* clean m-HfO₂(1̄11), F atom (bonded to C; one of 3 alike) of intact adsorbed CF4, surface coverage 0.76 nm⁻²: HSE06 ΔSCF on r2SCAN+rVV10 geometries (remark: not checked against measurements) core-level F 1s binding-energy shift (relative to F bonded to C in gaseous CF4) -0.18 eV
* monoclinic zirconia, Cr_Zr, net magnetization 2 μB (q = 0), 3 μB (q = -1): r2SCAN + one-dimensional multiphonon theory with HSE06 coupling (remark: the host also self-traps holes; from an extrapolated curve; near or past the s-wave limit, so it only shows fast capture; depends on where the coupling is taken; such values missed their lab check badly, and real capture can be far faster) direct multiphonon capture cross-section at 300 K (hole capture at charge -1) 2.1e-14 cm²
* low-cristobalite SiO₂ (101) facet terminated by single silanols at 4.9/nm², C atom (in C12H31AlN3; bonded to 2 H, N and C; C-N 1.51 Å, C-C 1.51 Å; one of 2 alike) of reacted Al(NEt2)3 (turned into C12H31AlN3 (with H from the slab, on O)), surface coverage 0.61 nm⁻²: r2SCAN ΔSCF on r2SCAN+rVV10 geometries (remark: its lab check passed, but had no case like this; other products may be lower) core-level C 1s binding energy (from the vacuum level of the adsorbate-free surface, calibrated to one measured line) 291.63 eV
* cyclo[C(CH₂)CHCHCHCHCH]* + * → cyclo[C(CH)CHCHCHCHCH]* + H* over Mo(110): RPBE//rev-vdW-DF2 (remark: not checked against measurements) reaction energy (each species adsorbed separately) -0.05 eV
* alpha-alumina (R3̄c), Pd_Al, net magnetization 0 μB (q = +1), 1 μB (q = 0): hybrid DFT (HSE06) transition level above valence band (+1/0) 2.93 eV, transition level below conduction band (+1/0) 5.18 eV
* surface reaction CH₃N(CH₃)CH₂C(CH₃)(O)O_ads → CH₃N(CH₃)CH₂C(CH₃)O_ads + O_ads on single-crystal Cu(111): RPBE//rev-vdW-DF2 (remark: not checked against measurements) reaction energy (each species adsorbed separately) 0.16 eV
* interstitial O in amorphous In-Zn-O with an In/Zn atomic ratio of 5/1, site that forms a peroxide in charge state 0, with one O bonded to In at 2.26 and 2.33 Å and the other to Zn at 2.06 Å and In at 2.29 and 2.36 Å: HISS (remark: a learned potential made the glass; not checked against measurements, and a related check on crystals missed; a single hole may be bound too weakly; one site in one model) effective correlation energy U -0.89 eV
* nickel monoaluminide (NiAl) (Pm3̄m): DFT (r2SCAN) (remark: not checked against measurements) bulk ballistic conductance per area at 300 K (along [110]) 1.03 ×10¹⁵ S/m²
* the gas-phase dissociative electron attachment e⁻ + In(C5Me5)Me → InMe⁻ + C5Me5: PBE0-D3(BJ)//ωB97X-D3(BJ) (remark: not checked against measurements) thermochemical threshold energy at 0 K 0.73 eV
* an isolated pair of neutral Cl atoms, lowest electronic state found, head-on collision, by centre-of-mass energy: scalar-relativistic MP2 (remark: not checked against measurements) distance of closest approach (at 1000 eV) 0.4397 Å
* Al(CH₃)₃ adsorbed on the Al/Ir-terminated IrAl(110) surface: rev-vdW-DF2 (remark: a bond is so stretched that an adsorbate may be little more than its pieces; some starts fell apart, so it may be short-lived) zero-point energy change on adsorption 0.05 eV, net Bader charge on the adsorbate 0.43 e, work function change on adsorption (one adsorbate per 1.02 nm²) -0.19 eV, highest harmonic wavenumber of the adsorbate 3008 cm-1
* an isolated pair of neutral Mn and Xe atoms, lowest electronic state found, relative to the separate atoms: scalar-relativistic r2SCAN (remark: not checked against measurements) interaction energy (3.5 Å apart) 0.099 eV, interaction energy (3.75 Å apart) 0.048 eV
* phosphosilicate glass with one P to eight Si (modelled as Si32P4O74), reaction P-O + HCl → P-Cl + H-O of one molecule with one P-O bond, at one 1.57 Å bond picked as typical, with the attacked P bonded to 4 O, and the leaving O to 1 P and 1 Si at an angle of 134° to the bond: rev-vdW-DF2 on r2SCAN+rVV10 geometries (remark: barely checked against measurements; the glass is a bond-switching model; probably about 0.2 eV too low, to judge by coupled cluster on molecules) transition-state energy (relative to the free gas and the empty glass) 2.02 eV, activation barrier (from the molecule's lowest state beside the bond) 2.41 eV
* otherwise adsorbate-free Si(001)-2×1 at +3.0% in-plane strain, reaction Cl* + H* → HCl(g) (recombinative desorption) at neighbouring atoms of two dimers in one row (Si-Cl and Si-H), A = 2.51 nm² per surface cell: r2SCAN+rVV10 (remark: a bare dimer is flat rather than buckled in some state; on this stretched face a flat dimer may be lower) zero-point correction to the reaction energy (to the separated products) -0.08 eV
* one N2 molecule on free-standing graphene with a six-atom hole (one ring) whose 6 rim atoms are replaced by O: HSE06-D3(BJ) on r2SCAN+rVV10 geometries (remark: r2SCAN+rVV10 missed its lab check on the few such cases measured; partly strain, at r2SCAN+rVV10's lattice constant) energy relative to the free gas (at the transition state for passing through) 0.144 eV, barrier to pass through the sheet from its physisorption well 0.278 eV
* MoPt (Pmma), r2SCAN structure, axes b < a < c: r2SCAN + Boltzmann transport with a constant relaxation time (remark: this method missed its lab check on Hall coefficients for a constant mean free path; so anisotropic that a polycrystal's value can lie far from the mean) ordinary weak-field Hall coefficient at 295 K (negative if electron-like) (field along a) 3.14 ×10⁻¹⁰ m³/C, ordinary weak-field Hall coefficient at 295 K (negative if electron-like) (field along b) 5.76 ×10⁻¹⁰ m³/C, ordinary weak-field Hall coefficient at 295 K (negative if electron-like) (field along c) 1.38 ×10⁻¹⁰ m³/C, ordinary weak-field Hall coefficient at 295 K (negative if electron-like) (averaged over directions) 3.42 ×10⁻¹⁰ m³/C